* near-interfacial H_i defect in an a-Al2O3/a-InGaZn4O7 stack, 1.1 Å into the amorphous Al2O3 from interface 1, bonded to 1 O at charge +1, bonded to 1 Ga + 1 Zn at charge -1: TASK (remark: one site in one model; shallow levels aren't counted) q for E_VBM ≤ EF ≤ E_CBM in a-InGaZn4O7 1 e